DFT results

With PBEsol, we obtain for YSc2InN4 (space group P2/m, no. 10) a calculated lowest direct bandgap of 0.693 eV. With r²SCAN0, we obtain for SiCl4 (space group I-43m, no. 217) (at a pressure of 1 GPa) a calculated lowest direct bandgap of 8.602 eV. Calculations on AgCdHgBSe4 (space group I-4, no. 82) (ε_[100] = +1%, uniaxial) with evGW0@r²SCAN yield a calculated lowest direct bandgap of 0.716 eV. Calculations on Ti3Pt3Ge2Si (space group Imm2, no. 44) (+1.6% (001) biaxial strain, out-of-plane dimension fixed) with HSE06 yield a calculated lowest direct bandgap of 1.726 eV. Calculations on Sb2S3 (space group R-3c, no. 167) with PBE0 yield a calculated lowest direct bandgap of 2.365 eV. When Sb2S3 (Pnma) is measured, the smallest direct gap is 1.72 eV (single crystal, optical absorption). Calculations on Sr2Bi2O7 (space group Imma, no. 74) with HSE06 yield a calculated lowest direct bandgap of 1.749 eV. With evGW0@r²SCAN, we obtain for B4BiAsSb2 (space group Amm2, no. 38) (+1.6% (001) biaxial strain, out-of-plane dimension fixed) a calculated lowest direct bandgap of 0.947 eV and a median optical transition energy of 5.131 eV. With HSE06, we obtain for Cs2InF5 (space group P4/mmm, no. 123) (+1.5% (001) biaxial strain, out-of-plane dimension fixed) a calculated lowest direct bandgap of 7.001 eV.